First-principles data

At the DFT (PBEsol) level, ScCuO₂ (C2/m) shows a bulk modulus of 149 GPa. According to hybrid DFT (HSE06), chalcopyrite CdSiP₂ (-0.5% biaxial strain in the (001) plane) has a calculated smallest direct gap of 2.083 eV. In experiments on unstrained CdSiP2 (I-42d), the smallest direct gap is 2.71 eV (300 K, reflectance spectra). According to DFT (r2SCAN), FeMn₂V₃ (P4/mmm) (remark: doubtful) has a bulk modulus of 102 GPa. At the DFT (PBEsol) level, Zn₄SrSi₃ (P4/mmm) shows a volume of 18 Å³ per atom.